Simulation summary

DFT-PBEsol run on WReS4 (space group P-6m2) finished: net moment = 0.00 μB per atom
DFT-PBE run on Ni8As6BiSb (space group Fmm2), +3% uniaxial strain along [001] finished: lattice constant a = 7.375 Å, lattice constant b = 10.15 Å, lattice constant c = 13.47 Å, density = 8.227 g/cm³, mean distance to the nearest neighbour = 2.464 Å, shortest distance from Sb to its first shell of neighbours = 2.561 Å